Simulation summary

Crystal  Case  Method  Remark  Result
interstitial N at the Σ3 (112)[1-10] symmetric tilt grain boundary in L12 Al3Sc  boundary loaded with 0.61 solute atoms per nm²  r2SCAN + Landauer transport  this method missed its lab check on pure metals' clean boundaries; may not be converged  impurity-induced excess boundary resistance (resistance × area) 0.12 fΩ m²; AR 1.90 fΩ m²; mean electron reflection probability 51.7 %; Landauer conductance divided by cross-sectional area 0.2719 ×10¹⁵ S/m²
gas-phase reaction Mg(NiPr2)2 → Mg(NHiPr)(NiPr2) + propene  -  PBE0-D3(BJ)  not checked against measurements  ΔrH(298 K) 89.1 kJ mol⁻¹; ΔS(298 K, 1 bar) for the reaction 202 J/(mol K)
gaseous AlBr3  name: aluminium tribromide  binary-encounter-Bethe (BEB) theory on Hartree-Fock orbitals with an ωB97M-V threshold  not checked against measurements  σ_max (total electron-impact ionization) 13.9 Å²; incident electron energy at maximum ionization cross section 62 eV
As_Al in IrAl(110) (Al/Ir-terminated, site depth 4.4 Å)  -  RPBE on rescaled rev-vdW-DF2 geometries  the same calculation in rev-vdW-DF2 missed its lab check on pure metals  formation energy of substitutional As at the Al site relative to AsH3(g) − 3/2 H2(g) and Al(s) 3.05 eV
bare NiSi(010), in the setting Pnma, whose b is the shortest axis  C atom (bonded to 3 H and C; one of 2 alike) of intact adsorbed HNEt2, coverage 0.89 per nm²  r2SCAN ΔSCF on r2SCAN+rVV10 geometries  not checked against measurements; the thin slab distorts; the surface is metastable, as it has a lower form; the hole is probably overscreened in this small cell  core-level C 1s binding-energy shift (relative to C bonded to 3 H and C in gaseous HNEt2, after adding the adsorbate-free surface's work function) -0.38 eV; final-state (screening) part of the C 1s shift (relative to C bonded to 3 H and C in gaseous HNEt2, after adding the adsorbate-free surface's work function) -2.04 eV
aluminum nitride (AlN)  Ag(Al), q = -2  HSE06 hybrid DFT  from a small supercell, whose images affect the defect strongly  on-site IFC of Ag (softest axis) 7.1 eV/Å²; on-site IFC of Ag (intermediate axis) 7.1 eV/Å²; maximum principal value of the onsite force-constant tensor Φii of the silver atom 8.6 eV/Å²
short-circuited Ru(0001)/Hf0.5Zr0.5O2(111)/Ru(0001) capacitor with a polar Pca2_1 film  6 cation planes thick, ordered alloy, hcp Ru strained to fit the film, abrupt single-domain model, polarization counted from cubic fluorite, with 1 O added for each outermost cation at its top interface, polarized toward the top interface  PBEsol on r2SCAN+rVV10 geometries  not checked against measurements; includes any change in the interface's reconstruction  energy of the oxidized interface relative to the stoichiometric one (uncorrected, referenced to O2 at 0 K) -2.55 eV per O added
gaseous Pd(PMe3)  name: (trimethylphosphine)palladium  CCSD(T)//ωB97X-D3(BJ)  not checked against measurements  ionisation energy (vertical) 7.01 eV; adiabatic ionisation energy 6.85 eV
gaseous Nb(NtBu)H3  name: (tert-butylimido)trihydridoniobium  ωB97M-V//ωB97X-D3(BJ)  not checked against measurements  ionisation energy (vertical) 9.74 eV; adiabatic ionization energy (rearranged cation) 7.46 eV; vertical electron affinity (VEA) 0.59 eV; electron affinity E(optimized neutral) − E(optimized anion) 1.11 eV; E(neutral) − E(anion) at the anion's equilibrium geometry 1.45 eV
gas-phase electron-impact dissociative ionization GeH2(AsH3) + e⁻ → H⁺ + GeH(AsH3) + 2e⁻  -  ωB97M-V//ωB97X-D3(BJ)  not checked against measurements  thermochemical threshold at 0 K 16.39 eV
free pair of neutral silicon and xenon atoms  lowest-lying state found, measured from the free-atom dissociation limit  scalar-relativistic PBE0  not checked against measurements  E_int at R = 2 Å 3.564 eV; E_int at R = 2.2 Å 1.462 eV; E_int at R = 2.4 Å 0.486 eV; E_int at R = 2.6 Å 0.056 eV; E_int at R = 2.8 Å -0.110 eV
thermal ALD of Ni2Si on Ni-terminated δ-Ni2Si(100) (axes b < a < c) from Ni(iPr-amd)2, then Si2H6  doses: 10 Pa for 2 s then 100 Pa for 10 s, with 5 s purges, iPr-amd: N,N'-diisopropylacetamidinate  a mean-field microkinetic model on r2SCAN+rVV10//rev-vdW-DF2 (worse than guessing on published processes)  this model missed its lab check; growth from the precursor alone may be false; the model has no sink for the precursor's carbon, so any that stays limits growth; saturation is unsure, as dense layers rebuild the surface; unlimited, CVD-like growth from an endless supply of gas, off the film's composition, with solid C favoured; the precursor alone deposits more if its residues can form a compound  net GPC (Ni, 300 °C) 2.4 atoms/nm²; net GPC (Si, 300 °C) 4.8 atoms/nm²; net GPC (Ni, 400 °C) 18 atoms/nm²; net GPC (Si, 400 °C) 36 atoms/nm²
gaseous i-C3F7CN  name: heptafluoroisobutyronitrile  PBE0-D3(BJ)//ωB97X-D3(BJ)  not checked against measurements; DFT may falsely share the charge between the ion's pieces  adiabatic ionization energy (the cation is much stretched) 12.09 eV
Σ87 (11 -7 2)[11-2] symmetric tilt grain boundary in bcc W  -  r2SCAN meta-GGA  not checked against measurements  work of separation relative to the crystal's relaxed free surfaces 4.90 J/m2; bulk work of separation W_sep for the same planes as the GB 7.79 J/m2
amorphous InGaZnO_x (In/Ga/Zn molar ratio 1/1/4)  Ga atom (bonded to 4 O; 3.27 Å from the defect) at interstitial H (charge -1; as H on metal; nearest metals Zn at 1.7 Å, In at 2.0 Å, Zn at 2.4 Å, Zn at 3.1 Å and Ga at 3.3 Å)  LAK on r2SCAN geometries  such values missed their lab check; a learned potential made the glass; usually not the lowest form at this charge; the sign means little, as η is near 1  ⁷¹Ga quadrupole coupling constant (C_Q) -15.9 MHz
m-HfO2  Ir(i), spin magnetic moments of 0 and 1 μB in charge states +3 and +2, respectively  r2SCAN meta-GGA  a lower electronic state was found; such values missed their lab check  luminescence band width at 0 K for capture of an electron by the defect with charge +3 0.64 eV